Within revTPSS, orthorhombic CoIrRuTa (No. 47) is found to have a N(E) within ~0.2 eV of EF of 0.820 states/eV per atom and an avg. Fermi velocity vF of 3.946 10⁵ m/s.
Within Stillinger-Weber (force field), a sheet of WMoS2Se2 (+0.8% biaxial strain in its plane) is found to have a total energy per atom referenced to zero strain of 1.636 meV per atom and an average in-plane stress σ2D (+ tensile, − compressive) of 1.081 N/m.
Within rVV10, trigonal GeBi₃InSe₇ (No. 156) is found to have a directional harmonic mean hole mass ⟨1/mh*⟩⁻¹ of 0.384 m_0.
Within DFT-PBEsol, orthorhombic Ti₂ZrBa₃O₉ (No. 38) (ε_biax = +2% in the (001) plane, all other strains zero) is found to have a total energy per atom referenced to zero strain of 12.14 meV per atom and a mean in-plane normal stress in the tension-positive convention of 6.921 GPa.
Within EAM (force field), orthorhombic Ni₈CoPt₃ (No. 47) (remark: without LO-TO splitting) is found to have an ω_max(Γ) of 286 cm⁻¹.
Within hybrid DFT (HSE06), BaHgF4 (R-3m) is found to have a theoretical smallest valence-to-conduction band gap at the same k-point of 4.399 eV.
orthorhombic Al₂InP₃ (No. 25) was studied in DFT-PBE, where its volume equals 22.5 Å3/atom.
hexagonal Co₆WTa (No. 187) ((101̄0) plane strained biaxially by -1%) was studied in DFT-PBE (remark: doubtful), where its N(E) within ~0.2 eV of EF equals 0.886 states/eV per atom and its largest on-site spin moment equals 0.329 μ_B.
monoclinic Al₆Cu₄CoRh (No. 10) was studied in DFT (LDA), where its theoretical band-gap energy equals 0.00 eV.
Within SevenNet-0 (machine-learned potential), AgBiNb4O12 (P-1) is found to have a VRH shear modulus G of 17.11 GPa and an aggregate Young's modulus Y (VRH) of 45.40 GPa.
Within DFT-PBE, trigonal TiTlCsH₆ (No. 156) is found to have a volume of 17.0 Å3/atom.
monoclinic PtRuNa₄Sb₄ (No. 12) was studied in DFT (r2SCAN), where its formation enthalpy equals -0.34 eV atom⁻¹.